Computed values

The (010) surface of In3Al2PSb4 (Cm) (8.8 Å film) was studied in hybrid DFT (HSE06), where its calculated lowest direct band-gap energy E_dir equals 1.556 eV.

A (100)-oriented surface of tetragonal BaPb2F5I (P4/nmm) (thickness t = 12.0 Å) was studied in DFT (r2SCAN), where its electron affinity (EA) equals 3.21 eV.

The neutral calcium vacancy (VCa) in orthorhombic CaCuO2 (Cmcm) (periodic cell with 32 atoms) was studied in DFT (r2SCAN), where its mean outward relaxation of the nearest neighbours around the defect equals 0.157 Å and its maximum host-atom displacement equals 0.199 Å.

Within DFT (r2SCAN), a (001)-oriented surface of lacunar spinel Ti4GaS8 (thickness t = 14.8 Å) is found to have a DOS near E_F (about ±0.2 eV) of 0.649 states/eV per atom.

The (110) surface of MgSc2Mn (P4/mmm) (4.5 Å film) was studied in DFT-PBEsol, where its WF equals 3.35 eV.

Iron-site chromium (CrFe) (site 1 of 2) in monoclinic Cs6Fe2O5 (Cm) (1-in-4 replacement) was studied in MGGAC, where its total magnetic moment per cell equals 1.993 Bohr magnetons and its largest atomic spin magnetic moment equals 3.472 Bohr magnetons.

The neutral magnesium vacancy (VMg) (4-fold site) in tetragonal Mg3Si2 (P4/mbm) (periodic cell with 40 atoms) was studied in DFT (r2SCAN), where its DOS near E_F (about ±0.4 eV) equals 0.251 states/eV per atom.

Within DFT (r2SCAN), LaScNi2Si2 (P-3m1) is found to have a formation enthalpy of -0.84 eV atom⁻¹.

Within r²SCAN+rVV10, aluminum-site magnesium (MgAl) (site 1 of 2) in defect chalcopyrite CdAl2Se4 (1-in-10 replacement) (remark: doubtful: it includes the strain energy of another functional's geometry) is found to have a substitution energy E_sub of 1.08 eV.

A (110)-oriented surface of tetragonal NbV2Mo (P4/mmm) (thickness t = 8.7 Å) was studied in HSE12 (remark: doubtful: it includes the strain energy of another functional's geometry), where its γ_surf equals 2.62 J m-2.

The neutral barium vacancy (VBa) in tetragonal BaPt2Ga2 (P4/nmm) (30 atoms per supercell, pure elements as reference) was studied in hybrid DFT (HSE06) (remark: doubtful: it includes the strain energy of another functional's geometry), where its energy of formation equals 3.29 eV.

A (001)-oriented surface of wolframite-type InVO4 (P2/c) (thickness t = 7.4 Å) was studied in N12, where its electron affinity (EA) equals 4.88 eV.